Computed values

| Formula | Case | Theory | Remark | IR intensity per cell with the field normal to the surface [km/mol] |
|---|---|---|---|---|
| β-Si3N4(0001) with 6.0 NH2 and 6.0 NH per nm² | band of the bend of NH bonded to two Si (the highest in wavenumber of 3 such; one mode per cell) at the reacting site after the step N-H* + HfI4 → N-HfI3* + HI, 1.5 nm² cell | rev-vdW-DF2 | not checked against measurements; the product may have lower forms | 0.0 |
| a-InGaZnO4 surface at a coverage of 6.9 OH/nm² | band of the Si-O stretch of O bonded to Ga and Si (one mode per cell) at the reacting site after the step O-SiH2(NEt2)* + H2O → O-SiH2(OH)* + HNEt2 (earlier: SiH2(NEt2)2 binds at O-H and loses NEt2 as HNEt2), cell covering 1.2 square nanometres | rev-vdW-DF2 | not checked against measurements; one small patch, and a learned potential made the glass; the product may have lower forms | 4.8 |